Within DFT (LDA), a sheet of InTe (+2% biaxial strain in its plane) is found to have a calculated smallest direct gap of 1.331 eV.